DFT results

Within transition-state theory on optB88-vdW//r2SCAN+rVV10, the reaction O-H* + SiH3Cl → O-SiH2Cl* + H2 on amorphous SiO2 film surface with an areal OH density of 4.1/nm² (1.45 nm² supercell, gas pressure 10 Pa) (remark: r2SCAN+rVV10 missed its lab check on sticking probabilities; one patch of a glass that a learned potential made; the slab has a lower form; with estimated vibrations) is found to have a common logarithm of the net per-site reaction rate in s⁻¹ at 150 °C, competition from other reactions ignored of -7.4, a common logarithm of the net per-site reaction rate in s⁻¹ at 250 °C, competition from other reactions ignored of -5.9, a common logarithm of the net per-site reaction rate in s⁻¹ at 350 °C, competition from other reactions ignored of -4.8 and a common logarithm of the net per-site reaction rate in s⁻¹ at 450 °C, competition from other reactions ignored of -4.1.
Within transition-state theory on r2SCAN+rVV10, the reaction N-H* + HfCp(NMe2)3 → N-Hf(C5H5)(NMe2)2* + HNMe2 (HfCp(NMe2)3 = (cyclopentadienyl)tris(dimethylamido)hafnium) at a full inhibitor layer of 1,2,4-triazole (bound by triazole + NH2* → C2H2N3* + NH3; 3.4 per nm²) on a-Si3N4 slab terminated by NH2 (4.3 nm⁻²) and NH (4.3 nm⁻²) (1.16 nm² supercell, gas pressure 10 Pa) (remark: not checked against measurements; an unconfirmed saddle; its edge-sharing tetrahedra may be unusually reactive; one patch of a glass that a learned potential made; the separated products may be too high; the slab has a lower form; with estimated vibrations) is found to have a common logarithm of the net per-site reaction rate in s⁻¹ at 150 °C, competition from other reactions ignored of -1.5, a common logarithm of the net per-site reaction rate in s⁻¹ at 250 °C, competition from other reactions ignored of -2.0 and a common logarithm of the net per-site reaction rate in s⁻¹ at 350 °C, competition from other reactions ignored of -2.3.